First-principles data

single W adatom on bare WC(0001), ending in W
functional: RPBE
remark: the same calculation in r2SCAN+rVV10 missed its lab check on barriers
adatom migration barrier for hopping in the most favorable direction: 0.516 eV

gas-phase oxidative addition of HCl to the iridium complex Ir(hfac)(CO)2, yielding IrH(hfac)Cl(CO)2, hfac: hexafluoroacetylacetonate
functional: PW6B95-D3(BJ)//ωB97X-D3(BJ)
remark: the same calculation in ωB97M-V missed its lab check on transition metals' reaction enthalpies
298 K reaction enthalpy: -31.6 kJ/mol

indium gallium oxide (amorphous, 2 In per 1 Ga), In atom (bonded to 6 O at 2.09 to 2.25 Å), non-defective cell, melt-quench realization 6
functional: r2SCAN with semicore states
remark: such values missed their lab check, which had only other elements; a learned potential made the glass
quadrupole coupling constant C_Q of ¹¹⁵In: -222 MHz

OH-terminated Si(111) (one OH per surface Si atom), band of the antisymmetric Si-O stretch of O bonded to two Si (one mode per cell) at the reacting site after the step O-H* + SiMe3(NMe2) → O-SiMe3* + HNMe2, simulation cell of 1.2 nm²
functional: r2SCAN+rVV10
remark: an idealized termination; the product may have lower forms
d_avg of the bonds involved in the stretching mode: 1.640 Å
Cartesian interatomic force constant along the bond: 23.9 eV/Å²

amorphous HfSiO4, reaction Si-O + HCl → Si-Cl + H-O of one molecule with one Si-O bond, at one 1.61 Å bond picked for a low transition state, with the attacked Si bonded to 4 O, and the leaving O to 1 Si and 1 Hf at an angle of 109° to the bond
functional: r2SCAN+rVV10
remark: this method missed its lab check on reaction energies; a learned potential made the glass; other bonds change too; the search is unsure in glasses with a metal; the molecule splits at another bond first; the attacked bond doesn't fully break
Δ_rG at 25 °C and gas partial pressures of 1 bar each: 0.57 eV
Δ_rG at 400 °C and gas partial pressures of 1 bar each: 1.16 eV
Δ_rG at 900 °C and gas partial pressures of 1 bar each: 1.91 eV

zinc blende GeSi, vanadium interstitial defect, an ordered alloy, charge 0, spin 1/2, about C3v symmetry, nucleus: V with 4 Si at 2.42 to 2.53 Å and 6 Ge at 2.78 to 2.85 Å, part of the defect and with the most spin
functional: PBEsol on HSE06 geometries
remark: the ground state is unsure
spin density integrated over the atom's Voronoi cell: 0.702 electrons

antimony at the commensurate interface between Cu(111) and the Ta-terminated (0001) surface of trigonal Ta2N, A = 0.72 nm² per solute, coincidence lattice of 13:9 surface meshes, azimuthal rotation 13.9°, Ta2N strained by -1.2% and -1.2%
functional: r²SCAN
remark: not checked against measurements; an idealized interface, with no sites tried inside the Ta2N; the conductor would break within itself first
ΔE_seg (free surface) for a solute moving from a bulk Cu substitutional site onto the Ta2N fracture surface, negative if bound: -2.85 eV

a-As2Se3, reaction As-Se + H2 → As-H + H-Se of one molecule with one As-Se bond, at the TS of a reactive As–Se bond of 2.52 Å, one chosen for a low product, attacked As bound to 3 Se, leaving Se bound to 2 As, angle 87° to the bond
functional: r2SCAN+rVV10
remark: a learned potential made the glass
imaginary frequency ν‡ with the rest of the glass network frozen: 1056 cm⁻¹
As–Se distance (attacked atom to leaving atom): 2.83 Å
separation between the As under attack and the incoming molecule's attacking H: 1.80 Å
distance of the transferred hydrogen from the incoming molecule's attacking hydrogen: 1.07 Å
d(Se_leaving–H_transferred): 1.74 Å